Formula & Symmetry & Case & Functional & Result \\
\hline
Nb2IrPtSi2 & No. 26 & SL with (m, n) = (1, 1) & HSE06 & volume 14.8 Å³ per atom \\
Y2Ni2Au & No. 65 & - & PBEsol & volume 18.5 Å³ per atom \\
SmInTe2 & R-3m & - & PET-OMat-S (machine-learned potential) & formation energy -1.01 eV per atom \\
MnIr2Co & No. 123 & - & HSE06 & total magnetic moment per atom 1.28 Bohr magnetons per atom \\